Simulation summary

compound, system, method, remark, surface energy [J/m²]
the (001) surface of polar orthorhombic (Pca21) HfO2, "polar axis c, with water at a chemical potential of -1.0 eV from a free molecule's energy at 0 K, lowest termination found, mean of both sides, with H⁺ taken off on the polarization's positive face and H⁺ added on its negative one", r2SCAN+rVV10, this method missed its lab check, 1.05